Computed values

When ordered Sn0.5Si0.5O2 [Cmmm, orthorhombic] is calculated with r²SCAN+rVV10, the formation energy from the elements is -2.4 eV per atom.
When InMg2AgO4 [I-42m, tetragonal] is calculated with r²SCAN, the formation energy from the elements is -1.9 eV per atom.
We ran GGA-PBEsol on ordered In0.2Ga0.2Al0.6P [Imm2, orthorhombic] and found that its formation energy from the elements is -0.5 eV per atom.
When Mg2Pb2S3Se [R3m] is calculated with HSE, the formation energy from the elements is -0.9 eV per atom.
We ran HSE on MgAgCu2 [I4/mmm] and found that its formation energy from the elements is -0.1 eV per atom.
We ran SOGGA on Al5Rh3 [Cmm2, orthorhombic] and found that its formation energy from the elements is -0.6 eV per atom.
We ran r²SCAN on Co4Pt3Ni [C222, orthorhombic] and found that its formation energy from the elements is -0.1 eV per atom.
When BiSnCu2Au2 [I4mm, tetragonal] is calculated with PBEsol+D3(BJ) (remark: doubtful: it includes the strain energy of another functional's geometry), the formation energy from the elements is 0.0 eV per atom.
When V4GeTe8 [F-43m, cubic] is calculated with GGA-PBEsol, the formation energy from the elements is -0.3 eV per atom.
When Sn3ScLu2O6 [C2/m, monoclinic] is calculated with GGA-PBEsol, the formation energy from the elements is -2.5 eV per atom.
When LuMg2Sr [P4/mmm, tetragonal] is calculated with DFT-LDA, the formation energy from the elements is 0.0 eV per atom.
We ran GGA-PBEsol on InBaSb [P3m1, trigonal] and found that its formation energy from the elements is -0.7 eV per atom.
We ran DFT-LDA on MoVB4 [Immm] (remark: doubtful: it includes the strain energy of another functional's geometry) and found that its formation energy from the elements is -0.6 eV per atom.
We ran vdW-DF3-opt1 on GaPtCa2N [P4/mmm, tetragonal] and found that its formation energy from the elements is -0.7 eV per atom.
When AgPt2Hf [P4/mmm, tetragonal] is calculated with GGA-PBEsol, the formation energy from the elements is -0.8 eV per atom.
When Pd4Y3LaO10 [Pm, monoclinic] is calculated with WC (remark: doubtful: it includes the strain energy of another functional's geometry), the formation energy from the elements is -2.2 eV per atom.
We ran r²SCAN on HgCu2SiS4 [Pc, monoclinic] and found that its formation energy from the elements is -0.5 eV per atom.
We ran r²SCAN on TiZr2GeO8 [C222, orthorhombic] and found that its formation energy from the elements is -3.1 eV per atom.
When RhAl3 [Pm-3n] is calculated with SOGGA11, the formation energy from the elements is -0.6 eV per atom.
When FeGa2AsS3 [Cm, monoclinic] is calculated with GGA-PBEsol (remark: not the ground state), the formation energy from the elements is -0.3 eV per atom.
We ran GGA-PBEsol on PdNiAgIn2 [P3m1] and found that its formation energy from the elements is -0.2 eV per atom.
When MoSiC2 [R3m, rhombohedral] is calculated with PET-MAD-S 1.6 (machine-learned potential), the formation energy from the elements is 0.2 eV per atom.
When YCuTe2 [I-42d, tetragonal] is calculated with PET-MAD-S 1.6 (machine-learned potential), the formation energy from the elements is -0.9 eV per atom.
When Ba4BiTaO8 [Cmmm] is calculated with r²SCAN, the formation energy from the elements is -2.8 eV per atom.